{"formula": "Ba3GeOS4", "sg": "R3m, No. 160", "xc": "mBEEF", "Ba3GeO5–Ba3GeS5 mixing energy (P-43m endmembers as reference) [meV/atom]": -4.631}